| Formula | Symmetry | System | Method | Remark | Result |
|---|---|---|---|---|---|
| Cu3PSe4 | P-43m | - | PET-OMat-S (machine-learned potential) | - | compression modulus 65 GPa |
| monoclinic Cd2P2O7 | C2/m | - | MACE-MPA-0 (machine-learned potential) | - | compression modulus 97 GPa |
| BaSn2Te3 | P-3m1 | - | DFT (PBEsol) | doubtful | orientationally averaged electronic relative permittivity ε_r,∞ 17.40; average κ_L at 300 K 1.544 W m-1 K-1; κ_lat ⊥ c at 300 K 1.481 W m-1 K-1; lattice thermal conductivity in the c direction at 300 K 1.670 W m-1 K-1; isotropic average of the lattice thermal conductivity tensor at 300 K in the absence of isotopic disorder 1.554 W m-1 K-1; directionally averaged long-wavelength refractive index 4.172 |
| monoclinic HfMoSe4 | C2/m | - | rVV10 | without LO-TO splitting | highest Γ-point phonon frequency 247 cm⁻¹ |
| tetragonal HfTa2WO10 | P4 | at the lattice parameters of HfV2WO10 | DFT (PBEsol) | - | wavenumber of the lowest-lying optical phonon at the Brillouin zone centre (negative if imaginary) 23.25 cm⁻¹ |
| Al5As4Sb | R3m | - | DFT (r2SCAN) | without LO-TO splitting | highest Γ-point phonon frequency 387 cm⁻¹ |
| Na3VO4 | I-42m | - | DFT (r2SCAN) | - | volume per atom 14.7 Å3/atom |
| rhombohedral HfZrNbN2 | R3m | - | hybrid DFT (HSE06) | - | calculated energy gap 0.00 eV |
| Zn2PN3 | Cmc21 | -1% uniaxial strain along [100] | DFT (PBEsol) | - | E(ε) − E(0) 0.889 meV/atom; σ (uniaxial, tension positive) -2.740 GPa |
| hexagonal TaRhCo | P6_3/mmc | - | MACE-MPA-0 (machine-learned potential) | without LO-TO splitting | highest Γ-point phonon frequency 234 cm⁻¹ |
| orthorhombic MgPtPdGa | Pmmm | - | HSE12s+SOC | - | electronic DOS in a window of about ±0.2 eV centered on the Fermi energy 0.339 states/eV per atom; avg. Fermi velocity v_F 7.617 10⁵ m/s |
| H4NF | P63mc | at 9 GPa | TPSSh | - | calculated direct gap E_g,dir 7.889 eV |
| monoclinic Cu2ZnSiS2Te2 | C2 | +1.5% biaxial strain parallel to (001), zero out-of-plane strain | vdW-DF-cx | - | E(ε) − E(0) 4.573 meV/atom; half-trace of the in-plane stress tensor (compression negative) 2.091 GPa |
| orthorhombic LaPdCo4 | Cmmm | - | DFT (PBEsol) | - | volume per atom 14.8 Å3/atom |
| rhombohedral BaSrRhGe | R3m | - | r2SCAN+SOC | - | electronic DOS in a window of about ±0.2 eV centered on the Fermi energy 0.997 states/eV per atom; avg. Fermi velocity v_F 2.249 10⁵ m/s |
| tetragonal Cd2SnGeP4 | I-4 | +3.6% isotropic strain within the (100) plane | MACE-MPA-0+D3(BJ) (machine-learned potential) | - | E(ε) − E(0) 12.43 meV/atom; half-trace of the in-plane stress tensor (compression negative) 2.288 GPa |